Calculated properties

1. GeO4Zr (space group #7): RPBE electron band mass 0.97 m₀
2. CdHgI4 (space group P-4m2): PBE+D3 electron band mass 0.25 m₀